First-principles data

When GaBP2 (R3m) (-0.8% biaxial strain in the (0001) plane) is calculated with GGA-PBE (remark: without LO-TO splitting), the top zone-centre optical mode is 712 cm-1.